First-principles data

- gaseous SiCl2(OMe2), name: dichloro(dimethyl ether)silicon: ωB97M-V//ωB97X-D3(BJ) change in cation energy upon geometry optimization from the neutral structure -0.87 eV
- gaseous InCl(NEt2), name: chloro(diethylamido)indium: ωB97M-V//ωB97X-D3(BJ) (remark: the ion is at best metastable) change in cation energy upon geometry optimization from the neutral structure -1.49 eV
- gaseous SeMeBr, name: bromo(methyl)selenium: ωB97M-V//ωB97X-D3(BJ) change in cation energy upon geometry optimization from the neutral structure -0.08 eV, energy change of the anion on relaxation from the neutral geometry -1.26 eV
- gaseous [InI3]2, name: indium triiodide dimer: ωB97M-V//ωB97X-D3(BJ) cation energy change on optimisation from the neutral molecule's geometry (cation isomerises) -0.94 eV, energy change of the anion on relaxation from the neutral geometry -1.27 eV
- gaseous C2H5Cl, name: chloroethane: ωB97M-V//ωB97X-D3(BJ) change in cation energy upon geometry optimization from the neutral structure -0.14 eV
- gaseous Si(CF3)2, name: bis(trifluoromethyl)silicon: ωB97M-V//ωB97X-D3(BJ) cation energy change on optimisation from the neutral molecule's geometry (cation isomerises) -2.60 eV, energy change of the anion on relaxation from the neutral geometry -0.31 eV
- gaseous Ru(allyl)(CO)3, name: (allyl)tricarbonylruthenium: ωB97M-V//ωB97X-D3(BJ) change in cation energy upon geometry optimization from the neutral structure -0.66 eV, energy change of the anion on relaxation from the neutral geometry -0.40 eV
- gaseous HNEt2, name: diethylamine: ωB97M-V//ωB97X-D3(BJ) change in cation energy upon geometry optimization from the neutral structure -0.69 eV
- gaseous OsMe4, name: tetramethylosmium: ωB97M-V//ωB97X-D3(BJ) change in cation energy upon geometry optimization from the neutral structure -0.09 eV
- gaseous InMe(OSiH3), name: methyl(siloxo)indium: ωB97M-V//ωB97X-D3(BJ) change in cation energy upon geometry optimization from the neutral structure -1.20 eV, energy change of the anion on relaxation from the neutral geometry -0.38 eV
- gaseous GaMe, name: methylgallium: ωB97M-V//ωB97X-D3(BJ) change in cation energy upon geometry optimization from the neutral structure -0.13 eV
- gaseous SnMe3(SMe), name: (methanethiolato)trimethyltin: ωB97M-V//ωB97X-D3(BJ) change in cation energy upon geometry optimization from the neutral structure -0.32 eV
- gaseous SnH(vinyl), name: hydrido(vinyl)tin: ωB97M-V//ωB97X-D3(BJ) cation energy change on optimisation from the neutral molecule's geometry (cation isomerises) -1.98 eV, energy change of the anion on relaxation from the neutral geometry -0.05 eV
- gaseous GaEt, name: ethylgallium: ωB97M-V//ωB97X-D3(BJ) change in cation energy upon geometry optimization from the neutral structure -0.22 eV
- gaseous SiF3(acac), name: (acetylacetonato)trifluorosilane: ωB97M-V//ωB97X-D3(BJ) cation energy change on optimisation from the neutral molecule's geometry (cation isomerises) -0.56 eV, energy change of the anion on relaxation from the neutral geometry -0.38 eV